Computed values

isolated Na atom on bare Si(100) with tilted surface dimers in p(2×2) order by transition-state theory on r2SCAN+rVV10 (remark: this method missed its lab check on barriers; probably depends on the cell's size; may depend on the cell and k-mesh) -> k<sub>hop</sub>,2 per path, second-easiest direction (T = 25 °C) 1.3e+07 s⁻¹, k<sub>hop</sub>,2 per path, second-easiest direction (T = 100 °C) 1.3e+08 s⁻¹, k<sub>hop</sub>,2 per path, second-easiest direction (T = 250 °C) 1.8e+09 s⁻¹, k<sub>hop</sub>,2 per path, second-easiest direction (T = 400 °C) 7.6e+09 s⁻¹
adsorbed Mn monomer on clean NiSi(010) (Miller indices referred to the Pnma cell with shortest edge b) by transition-state theory on r2SCAN+rVV10 (remark: this method missed its lab check on barriers; probably depends on the cell's size; the thin slab distorts; the surface is metastable, as it has a lower form) -> k<sub>hop</sub>,2 per path, second-easiest direction (T = 25 °C) 1.4e-11 s⁻¹, k<sub>hop</sub>,2 per path, second-easiest direction (T = 100 °C) 7.7e-07 s⁻¹, k<sub>hop</sub>,2 per path, second-easiest direction (T = 250 °C) 0.20 s⁻¹, k<sub>hop</sub>,2 per path, second-easiest direction (T = 400 °C) 190 s⁻¹
a single Ti adatom on Ir(110) by transition-state theory on PBEsol (remark: the same calculation in r2SCAN+rVV10 missed its lab check on barriers) -> k<sub>hop</sub>,2 per path, second-easiest direction (T = 25 °C) 1.2e-12 s⁻¹, k<sub>hop</sub>,2 per path, second-easiest direction (T = 100 °C) 8.8e-08 s⁻¹, k<sub>hop</sub>,2 per path, second-easiest direction (T = 250 °C) 0.032 s⁻¹, k<sub>hop</sub>,2 per path, second-easiest direction (T = 400 °C) 38 s⁻¹
a single Sb adatom on Ru(10-10) by transition-state theory on RPBE with PBEsol's prefactor (remark: the same calculation in r2SCAN+rVV10 missed its lab check on barriers; the program warned about an electronic state; the slab's magnetism may be an artefact) -> k<sub>hop</sub>,2 per path, second-easiest direction (T = 25 °C) 1.3e-05 s⁻¹, k<sub>hop</sub>,2 per path, second-easiest direction (T = 100 °C) 0.036 s⁻¹, k<sub>hop</sub>,2 per path, second-easiest direction (T = 250 °C) 320 s⁻¹, k<sub>hop</sub>,2 per path, second-easiest direction (T = 400 °C) 48000 s⁻¹
a single Ti adatom on bare InP(110) by transition-state theory on HSE06//r2SCAN+rVV10 with r2SCAN+rVV10's prefactor (remark: the same calculation in r2SCAN+rVV10 missed its lab check on barriers; the adatom is metastable, as it's lower once it enters or rearranges the surface; it lies within the top layers, so is no ordinary adatom; assumes that the spin changes freely along the path) -> k<sub>hop</sub>,2 per path, second-easiest direction (T = 25 °C) 2.1e-10 s⁻¹, k<sub>hop</sub>,2 per path, second-easiest direction (T = 100 °C) 7.9e-06 s⁻¹, k<sub>hop</sub>,2 per path, second-easiest direction (T = 250 °C) 1.3 s⁻¹, k<sub>hop</sub>,2 per path, second-easiest direction (T = 400 °C) 1100 s⁻¹
a single Pd adatom on Cu(110) by transition-state theory on r2SCAN+rVV10 (remark: this method missed its lab check on barriers) -> k<sub>hop</sub>,2 per path, second-easiest direction (T = 25 °C) 2.9e-16 s⁻¹, k<sub>hop</sub>,2 per path, second-easiest direction (T = 100 °C) 1.2e-10 s⁻¹, k<sub>hop</sub>,2 per path, second-easiest direction (T = 250 °C) 0.00032 s⁻¹, k<sub>hop</sub>,2 per path, second-easiest direction (T = 400 °C) 1.1 s⁻¹
single C atom adsorbed on W(211) by transition-state theory on PBEsol (remark: the same calculation in r2SCAN+rVV10 missed its lab check on barriers) -> k<sub>hop</sub>,2 per path, second-easiest direction (T = 25 °C) 2.7e-06 s⁻¹, k<sub>hop</sub>,2 per path, second-easiest direction (T = 100 °C) 0.014 s⁻¹, k<sub>hop</sub>,2 per path, second-easiest direction (T = 250 °C) 240 s⁻¹, k<sub>hop</sub>,2 per path, second-easiest direction (T = 400 °C) 52000 s⁻¹
a single Pb adatom on bare RuAl(110) by transition-state theory on RPBE with rev-vdW-DF2's prefactor (remark: the same calculation in r2SCAN+rVV10 missed its lab check on barriers) -> k<sub>hop</sub>,2 per path, second-easiest direction (T = 25 °C) 65000 s⁻¹, k<sub>hop</sub>,2 per path, second-easiest direction (T = 100 °C) 2.3e+06 s⁻¹, k<sub>hop</sub>,2 per path, second-easiest direction (T = 250 °C) 1.3e+08 s⁻¹, k<sub>hop</sub>,2 per path, second-easiest direction (T = 400 °C) 1.2e+09 s⁻¹